Calculated properties

amorphous InGaZnO$_{4}$ quenched at 270 K/ps, O atom (neighbours In at 2.05 Å (which has 5 O), Zn at 2.09 Å (5 O), In at 2.11 Å (5 O), In at 2.45 Å (6 O)), no defects, quench #6 / HSE06 ΔSCF on r2SCAN geometries (remark: not checked against measurements; a learned potential made the glass) / O 1s core-level shift (CLS) from the mean O binding energy in the pristine film: -0.47 eV